DFT results

Q: What does r²SCAN+rVV10 give for a tetragonal TiAlN2(001) [rock salt (100)]/face-centered cubic Rh(100) stack?
A: The work of separation per unit area is 3.93 J m⁻², the minimum interfacial distance is 2.09 angstrom and the work function of the film minus that of the substrate is -3.41 eV.